electron-impact cracking of CHF2OCH3 gas to CHF2⁺ + OCH3 + 2e⁻ (parent molecule: difluoromethyl methyl ether) was studied in B2GP-PLYP-D3(BJ)//ωB97X-D3(BJ) (remark: this method's mean absolute error is over its lab check's limit), where its thermodynamic threshold (T = 0 K) equals 12.93 eV.
Within r2SCAN on r2SCAN+rVV10 geometries, intact adsorbed MeSH on OH-terminated m-HfO2(-111) (terminal OH: 2.3 nm⁻², bridging OH: 2.3 nm⁻²) (adsorbed at an areal density of 0.76/nm²) is found to have an adsorption-induced vacuum level shift ΔE_vac (relative to the surface without adsorbate) of -0.27 eV.